Computed values

- rutile germania [P42/mnm, #136], nitrogen dopant on an oxygen site, Δμi = 0 for all elements, relative to the elemental phases: rev-vdW-DF2 with HSE06 band edges (remark: not checked against measurements) formation energy with Fermi level in mid gap 4.49 eV, most stable charge with Fermi level in mid gap 0.00 e
- BN [F-43m], interstitial Zn, with the pure elements as reservoirs: rev-vdW-DF2 with HSE06 band edges (remark: a lower state may be missing; not checked against measurements) formation energy with Fermi level in mid gap 14.85 eV, most stable charge with Fermi level in mid gap 2 e
- indium gallium zinc oxide [R3m, #160], potassium dopant on a zinc site, Δμi = 0 for all elements, relative to the elemental phases: rev-vdW-DF2 with HSE06 band edges (remark: not checked against measurements) formation energy with Fermi level in mid gap 2.86 eV, most stable charge with Fermi level in mid gap -1 e
- tungstenite (tungsten disulphide) [P63/mmc, #194], nitrogen interstitial defect, Δμi = 0 for all elements, relative to the elemental phases: HSE06 (remark: a lower state may be missing; not checked against measurements) formation energy with Fermi level in mid gap 3.00 eV, most stable charge with Fermi level in mid gap -1 e, formation energy with Fermi level at valence band top (charge 0) 3.13 eV, formation energy with Fermi level at valence band top (charge -1) 3.80 eV
- ScAl7N8 [Cm, #8], antimony dopant on a scandium site, ordered alloy, at the chemical-potential limit that minimizes the defect formation energy, μ_Sb = 0 eV and μ_Sc = -3.33 eV referenced to the elements: r2SCAN with HSE06 band edges (remark: the host itself is unstable; the chemical potentials are unsure; not checked against measurements) formation energy with Fermi level in mid gap 2.26 eV
- zincblende cadmium sulphide, copper interstitial defect, Δμi = 0 for all elements, relative to the elemental phases: HSE06 (remark: a lower state may be missing; not checked against measurements) formation energy with Fermi level in mid gap 0.31 eV, most stable charge with Fermi level in mid gap 1 e, formation energy with Fermi level at valence band top (charge +1) -0.75 eV
- hafnia [Pca21, #29], titanium interstitial defect, Δμi = 0 for all elements, relative to the elemental phases: r2SCAN with HSE06 band edges (remark: a lower state may be missing; not checked against measurements) formation energy with Fermi level in mid gap 1.80 eV, most stable charge with Fermi level in mid gap 3 e
- alpha-aluminum oxide, tantalum interstitial defect, Δμi = 0 for all elements, relative to the elemental phases: rev-vdW-DF2 with HSE06 band edges (remark: a lower state may be missing; the guest may have taken a host atom's site; an unsure finite-size correction; not checked against measurements) formation energy with Fermi level in mid gap 8.62 eV, most stable charge with Fermi level in mid gap 4 e
- monoclinic As2Se3 [P21/c], Si on As's site, on the 4e site with 3 Se neighbours at a mean 2.42 Å, with the pure elements as reservoirs: HSE06 (remark: not checked against measurements) formation energy with Fermi level in mid gap 0.13 eV, most stable charge with Fermi level in mid gap 1 e, formation energy with Fermi level at valence band top (charge +1) -0.90 eV, formation energy with Fermi level at valence band top (charge -1) 1.62 eV
- zincblende gallium antimonide, tantalum interstitial defect, Δμi = 0 for all elements, relative to the elemental phases: HSE06 (remark: an unsure finite-size correction; a lower state may be missing; a hybrid suits this metal reservoir poorly; not checked against measurements) formation energy with Fermi level in mid gap 3.60 eV, most stable charge with Fermi level in mid gap 2 e, formation energy with Fermi level at valence band top (charge +2) 2.72 eV, formation energy with Fermi level at valence band top (charge +1) 3.21 eV, formation energy with Fermi level at valence band top (charge 0) 3.98 eV
- magnesia [Fm-3m, #225], vanadium dopant on a magnesium site, Δμi = 0 for all elements, relative to the elemental phases: HSE06 (remark: a hybrid suits this metal reservoir poorly; not checked against measurements) formation energy with Fermi level in mid gap 0.24 eV, most stable charge with Fermi level in mid gap 1 e, formation energy with Fermi level at valence band top (charge +3) -5.27 eV, formation energy with Fermi level at valence band top (charge +2) -4.82 eV, formation energy with Fermi level at valence band top (charge +1) -3.03 eV, formation energy with Fermi level at valence band top (charge 0) 0.66 eV
- wurtzite indium(III) nitride, copper dopant on an indium site, Δμi = 0 for all elements, relative to the elemental phases: rev-vdW-DF2 with HSE06 band edges (remark: an unsure finite-size correction; not checked against measurements) formation energy with Fermi level in mid gap 2.61 eV, most stable charge with Fermi level in mid gap 2 e